{"formula": "Ta5W3", "sg": "R32", "xc": "HSE12s", "remark": "doubtful: it includes the strain energy of another functional's geometry", "energy of mixing from W and Ta in the Pm-3n structure [meV/atom]": 20.32}